First-principles data

## PtMg3Ca in P2_1/m
r²SCAN results
states at the Fermi level per eV per atom of its element (Ca 3d): 0.44
states at the Fermi level per eV per atom of its element (Pt 5d): 0.14

## InFe2Hf3 in P4/mmm
r²SCAN results
magnetisation: 0.17 T
spin polarisation at Fermi level: 6 %

## In3Pd4Sc in I4/mmm
r²SCAN results
states at the Fermi level: 0.33 per eV per atom

## La3PN in P21/m
r²SCAN+rVV10 results
mean Bader charge (La): 1.23 e
mean Bader charge (P): -1.90 e
mean Bader charge (N): -1.79 e

## SnZn2Y2 in Cmmm
r²SCAN results
states at Fermi level with spin-orbit coupling: 0.67 per eV per atom

## Sn2In4Mg3 in C2/c
r²SCAN results
volume: 24.4 Å³/atom

## MoNbRa2O6 in Fm-3m
r²SCAN+U results
mean electron mass: 0.72 m_e

## BaRhIrSb2 in I-4m2
r²SCAN+rVV10 results
mean interband ε2 from 800 to 2500 nm: 20